diamond cubic Si (Fd-3m), Zn on Si's site next to interstitial O, in its lowest form at each charge | DFT (r2SCAN) | defect relaxation volume for q = 0 6.2 Å³ | minimum dE_f/dε over defect orientations for biaxial tensile strain in the (001) plane, charge state 0 -116 meV/% | largest (most positive or least negative) strain derivative of the formation energy among defect orientations, (001) biaxial tension, q = 0 89 meV/% | lowest slope of formation energy vs. tensile strain among defect orientations, uniaxial stress along [110], charge 0 -71 meV/% | strain derivative of the defect formation energy for uniaxial stress along [110] (tensile strain positive), charge state 0, maximum over defect orientations 155 meV/%
reaction 1/2 IrAl(s) + Al(C2H5)3(g) → 1/2 IrAl3(s) + 9/4 C(s) + 15/4 CH4(g) | r²SCAN+rVV10//rev-vdW-DF2 (remark: this method missed its lab check, putting depositions too far uphill) | reaction energy (electronic) -2.70 eV | free energy change of the reaction at 200 °C, 1 bar of each gas -4.21 eV | free energy change of the reaction at 300 °C, 1 bar of each gas -4.49 eV | free energy change of the reaction at 400 °C, 1 bar of each gas -4.76 eV
molybdenum thermal ALD on the Mo(110) surface by alternating MoOCl4 and SiH(CH3)3 pulses, doses: 10 Pa for 2 s then 100 Pa for 10 s, with 5 s purges | a mean-field microkinetic model on rev-vdW-DF2 (worse than guessing on published processes) (remark: this model missed its lab check; some by-products' volatility is assumed; saturation is unsure, as dense layers rebuild the surface; no growth of Mo, with solid C favoured; that may be false, as this functional puts deposition too far uphill) | net growth per cycle (GPC) of Mo at 100 °C 0.00 atoms/nm² | net growth per cycle (GPC) of Mo at 200 °C 0.00 atoms/nm² | net growth per cycle (GPC) of Mo at 300 °C 0.00 atoms/nm²
gas-phase reaction Al(CH3)3 + cyclo[OSiH2OSiH2] → Al(OSiH2OSiH2CH3)(CH3)2, second reactant: a molecular model of a siloxane ring of two Si; surface modeled: silica | transition-state theory with Eckart tunneling on PW6B95-D3(BJ)//ωB97X-D3(BJ) (remark: not checked against measurements; overstated, as the saddle lies below the reactants) | log10 k_HPL at 100 °C (k in cm³/molecule/s) -9.5 | log10 k_HPL at 200 °C (k in cm³/molecule/s) -9.5 | log10 k_HPL at 300 °C (k in cm³/molecule/s) -9.7 | log10 k_HPL at 400 °C (k in cm³/molecule/s) -10.2
Mn at the Σ17 (410)[001] symmetric tilt grain boundary in fcc Cu, one solute atom per 0.79 nm² | DFT (PBEsol) (remark: only its sign in r2SCAN was checked against measurements) | Rice-Wang change in cleavage work per impurity atom (negative when embrittling), impurity at its minimum-energy site on either cleaved surface 0.45 eV
bare W(110), reaction [C2H5O]* + HfCp2Me2 → Me* + [C2H5O]Hf(C5H5)2Me (HfCp2Me2 = bis(cyclopentadienyl)dimethylhafnium) at a full inhibitor layer of ethanol (bound by EtOH → C2H5O* + ½ H2; 6.7 per nm²), 1.48 nm² cell | rev-vdW-DF2//r²SCAN+rVV10 (remark: not checked against measurements; the separated products may be too high) | ΔE, separated reactants → separated products 0.45 eV
amorphous InGaZnO4 (cooled at 3 K/ps), O atom (neighbours Ga at 1.86 Å (which has 3 O), In at 2.12 Å (6 O), In at 2.16 Å (6 O), In at 2.37 Å (6 O); 2.91 Å from the defect) at an O vacancy (charge +1; the missing O was bonded to 1 In, 1 Ga and 2 Zn; nearest metals Ga at 1.9 Å, Zn at 2.0 Å, Zn at 2.3 Å, In at 2.5 Å and Zn at 3.0 Å) | DFT (r2SCAN) (remark: a learned potential made the glass; this form is never the stable one in HSE06) | site-projected s spin magnetisation (PAW sphere) 0.005 electrons | p component of the local spin magnetization in the PAW sphere 0.052 electrons
hexagonal La2O3 (#164), V_O, charge -1, spin 1/2, on the O site with 6 La at a mean 2.73 Å, about C3v symmetry, nucleus: La with 6 O at 2.34 to 2.73 Å, 6.13 Å from the atom with the most spin, mean of 3 alike | hybrid DFT (HSE06) (remark: this charge is never the stable one; the defect's images may have set the spin's place) | ∫(ρ↑ − ρ↓) dV over the atom's Voronoi cell -0.004 electrons
gaseous Sc(iBu)Cl2 | PBE0-D3(BJ) | dipole moment 4.40 D | energy of the highest-lying occupied molecular orbital -7.00 eV | theoretical H-L gap 5.43 eV | zero-point vibrational energy 320.7 kJ/mol | S⦵(298 K) 428 J/(mol K) | harmonic ν̃ of the most intense IR band 497 cm⁻¹
Nb3Se4 (P63/m), r2SCAN structure | DFT (PBEsol) | ρλ along the a axis at constant λ 207 ×10⁻¹⁶ Ω m² | resistivity–mean free path product for transport along c, constant-λ approximation 18.5 ×10⁻¹⁶ Ω m² | resistivity times electron mean free path (same λ for all states, from the directional mean of the conductivity) 47.0 ×10⁻¹⁶ Ω m²
SiH adsorbed on Si/Ti-terminated C54-TiSi2(131) (axes a < b < c) | rev-vdW-DF2 | total net Bader charge summed over the adsorbate atoms -0.31 e | adsorption-induced work function change at a coverage of one adsorbate per 1.11 nm² 0.24 eV | highest adsorbate normal-mode frequency (harmonic approximation) 1429 cm⁻¹
monoclinic HfO2 (P21/c), Mg on Hf's site next to interstitial H, charge 0, spin 1/2, about C1 symmetry, nucleus: O with 3 Hf at 2.08 to 2.15 Å and 1 O at 2.34 Å, 2.34 Å from the atom with the most spin | r²SCAN on HSE06 geometries (remark: this charge is never the stable one; in a test radical the isotropic part was over 25% off the all-electron value) | ¹⁷O isotropic hyperfine coupling constant -50.6 MHz | ¹⁷O axial hyperfine parameter b with A∥ = a + 2b -41.5 MHz
SiO2(101) surface (α-cristobalite) bearing 4.9 OH/nm² as single silanols, reaction O-H* + RuCpEt(CO)2 → O-Ru(C5H5)(CO)2* + C2H6 (first ligand exchange), in-plane supercell area 1.63 nm² | HSE06-D3(BJ)//r²SCAN+rVV10 (remark: r2SCAN+rVV10 missed its lab check on barriers) | barrier height referenced to the adsorbed state 1.36 eV | saddle-point energy relative to the separated reactants 0.59 eV | activation energy of the reverse reaction starting from the adsorbed products 1.53 eV | E_a,overall incl. desorption (largest energy increase from any state to a later one) 1.36 eV
α-Al2O3 (R-3c), N on O's site, charge +2, spin 1/2, about C1 symmetry, nucleus: O with 4 Al at 1.85 to 2.01 Å, 2.41 Å from the atom with the most spin | hybrid DFT (HSE06) | integrated p spin density inside the atomic PAW sphere 0.070 electrons
gaseous TiOF2, name: difluorooxotitanium | binary-encounter-Bethe (BEB) theory on Hartree-Fock orbitals with an ωB97M-V threshold (remark: not checked against measurements; its ionization threshold is unsure; Hartree-Fock's electronic state may differ from DFT's) | electron-impact ionization rate constant (Maxwellian EEDF, T_e = 2 eV) 2.9e-17 m³/s | electron-impact ionization rate constant (Maxwellian EEDF, T_e = 3 eV) 3.9e-16 m³/s | electron-impact ionization rate constant (Maxwellian EEDF, T_e = 5 eV) 3.8e-15 m³/s | electron-impact ionization rate constant (Maxwellian EEDF, T_e = 10 eV) 2.8e-14 m³/s
the gas-phase dissociative electron attachment e⁻ + dmp → (CH3)2NCH2CH2 + CH2⁻, parent molecule: 3-dimethylaminopropyl radical | ωB97M-V//ωB97X-D3(BJ) (remark: not checked against measurements) | thermodynamic threshold energy at 0 K 3.57 eV
monoclinic ZrO2(-111), hydroxylated (4.5 bridging OH per nm²), tricarbonyl(trimethylenemethane)ruthenium adsorbed on a full inhibitor layer of butanal (bound by butanal + H* → C4H9O*; 3.0 per nm²), in-plane cell area 1.33 nm² | transition-state theory on r²SCAN+rVV10 (remark: not checked against measurements; with estimated vibrations) | Arrhenius parameter E_a of molecular desorption at 250 °C 0.48 eV | log10 of the prefactor of molecular desorption in s⁻¹ at 250 °C 17.6 | log10 of the rate constant for non-dissociative desorption in s⁻¹ at 150 °C 11.8 | log10 of the rate constant for non-dissociative desorption in s⁻¹ at 250 °C 12.9
1/2[1 -1 1](3 1 0) APB in RuAl (CsCl structure) | LAK + Landauer transport (remark: the same calculation in r2SCAN missed its lab check on pure metals' clean boundaries) | resistance–area product (RA) 2.37 fΩ m² | mean electron reflection probability 75.4 % | area-normalized Landauer conductance 0.3183 ×10¹⁵ S/m²
In-Ga-Zn oxide (amorphous, 3:2:1 metal atomic ratio), Ga atom (bonded to 4 O; 2.83 Å from the defect) at an O vacancy (charge 0; the missing O was bonded to 2 In and 1 Zn; nearest metals In at 1.6 Å, In at 2.3 Å, Ga at 2.8 Å, Zn at 2.9 Å and Ga at 3.4 Å) | DFT (r2SCAN) (remark: not checked against measurements; a learned potential made the glass; with the core hole its sign may differ) | initial-state ΔBE(Ga 1s) vs. the Ga mean in the defect-free film 0.11 eV | Ga 1s binding energy shift in the initial-state approximation, relative to the same atom without the defect -0.05 eV
GaN (P63mc), H on N's site at the perfect basal screw dislocation, Burgers vector 1/3⟨11-20⟩, line along ⟨11-20⟩, core structure: shuffle set, in the middle of a six-membered ring, one defect per 12.7 Å of line | DFT (r2SCAN) (remark: this method missed its lab check in Si) | binding energy to the dislocation in charge state +2 (positive = attractive) 1.76 eV | binding energy to the dislocation in charge state +1 (positive = attractive) 2.27 eV | binding energy to the dislocation in charge state 0 (positive = attractive) 2.71 eV
WSi2 (#139), La diffusing by the vacancy mechanism, substitutional on the Si site, paired with V_Si | optB86b-vdW on r²SCAN geometries (remark: the same calculation in r2SCAN missed its lab check; may not be converged with the cell's size; an upper bound) | diffusion activation energy at constant vacancy concentration -0.45 eV
amorphous In-Ga-Zn oxide (In:Ga:Zn = 4:2:3), O atom (bonded to 1 In and 2 Zn; 3.81 Å from the defect) at an O vacancy holding one H (charge +1; as H on metal; the missing O was bonded to 2 In and 2 Zn; nearest metals Zn at 1.8 Å, Zn at 1.9 Å, In at 2.0 Å, In at 2.6 Å and In at 3.7 Å) | DFT (r2SCAN) (remark: not checked against measurements; a learned potential made the glass; without the cell's charged background, about 0.2 eV higher per unit of positive charge; with the core hole its sign may differ) | initial-state ΔBE(O 1s) vs. the O mean in the defect-free film 0.14 eV | O 1s binding energy shift in the initial-state approximation, relative to the same atom without the defect 0.00 eV
•Ga≡As3 defect near the HfO2/GaAs(110) interface, 1.0 Å into the GaAs from interface 2, the lower (110) face of GaAs against HfO2, total charge 0, reaction: Ga• + H2 → Ga-H + H | RPBE (remark: one path at one site in one model; the released atom ends up bonded, not free; not checked against measurements) | formation energy of the initial state from the neutral dangling bond and gas-phase H2 0.61 eV | E_TS relative to neutral DB + H2(g) 1.13 eV | final-state energy, E_FS, with the bare neutral dangling bond and H2 in the gas phase as the energy zero 0.84 eV | reaction energy from isolated reactants to isolated products 1.82 eV
gas-phase dissociation InF3(NHMe2) → InF2(NHMe2) + F | ωB97M-V//ωB97X-D3(BJ) (remark: not checked against measurements) | bond cleavage energy at 0 K 4.84 eV
sinoite (Si2N2O), (H_i + P_Si) complex, charge +1, spin 1/2, about C1 symmetry, nucleus: O with 2 Si at 1.62 Å, 2.44 Å from the atom with the most spin | PBEsol on HSE06 geometries (remark: this charge is never the stable one) | ¹⁷O isotropic hyperfine coupling constant -15.7 MHz | ¹⁷O axial hyperfine parameter b with A∥ = a + 2b -3.82 MHz | e²qQ/h for ¹⁷O -5.00 MHz | ∫(ρ↑ − ρ↓) dV over the atom's Voronoi cell 0.023 electrons
180° polarization domain wall on (31-40) in wurtzite-structure AlN, IDB* structure, kink-kink separation 3.5 cells, kink-mediated wall motion using the existing kinks, ε_biax = -4% (⊥ polar axis) | DFT (PBEsol) (remark: not checked against measurements) | domain wall formation energy per unit area 337.9 mJ/m² | E_a for one-step motion of the whole domain wall, per unit area 209.0 mJ/m² | ΔP across the domain wall 308.6 μC cm⁻²
perovskite SrTiO3 with 1 Al and 1 Ta both substituting for Ti per 4 formula units, lowest-energy arrangement identified, zero stress, space group P4/m | r²SCAN+rVV10 (remark: not checked against measurements) | avg. bond distance for Sr 2.702 Å | min. Sr bond length 2.629 Å | ECoN(Sr) 10.9 | largest strontium shift from the ideal position 0.15 Å | avg. bond distance for Ta 1.977 Å | min. Ta bond length 1.977 Å
CHCHCH(a) → C2H2(a) + CH(a), TiN(100), N/Ti termination | rev-vdW-DF2 | r‡(C–C), breaking bond 2.28 Å | absolute value of the transition-state imaginary frequency, frozen slab 134 cm⁻¹ | net charge on the adsorbate at the saddle point (Bader partitioning) -0.42 e | E_ZPE(TS) − E_ZPE(IS) -0.02 eV
CrB-type YSi (#63), crystal structure from r2SCAN, cell edges c, a, b in order of increasing length | DFT (r2SCAN) | Sharvin conductance per unit area through the (111) plane 0.518 ×10¹⁵ S/m²
adsorbate-free Ru(0001), band of the in-plane vibration of H bonded to three Ru (2 modes per cell) at the reacting site before the step Br* + H* → HBr (earlier: HBr dissociates at a bond to H), 1.0 nm² per periodic cell | r²SCAN+rVV10 (remark: not checked against measurements) | absolute IR intensity A per cell (E-field perpendicular to the surface) 0.0 km/mol
Al(N(CH3)2)3* + CuCl* → Al(N(CH3)2)3Cl* + Cu* on the Al-terminated θ-CuAl2(001) surface | optB88-vdW//rev-vdW-DF2 (remark: this method puts whole depositions too far uphill; the surface itself rearranges) | ΔE of reaction with adsorbates at infinite separation -0.38 eV
the aqueous cleavage of the Si-O bond of Si(CH(CH3)2)(OH)2-OSiH3 (a cluster model of a low-k film or a silane's monolayer) by water (helped by H3PO4), 3 further explicit waters, etchant at 1 mol/L, associative path | r²SCAN-D4/SMD//B3LYP-D4 (remark: this method missed its lab check; the change with temperature is unreliable) | log10(k_Eyring/s⁻¹) per bond at 80 °C with 1 mol/L etchant -2.6 | log10(k_Eyring/s⁻¹) per bond at 160 °C with 1 mol/L etchant -1.9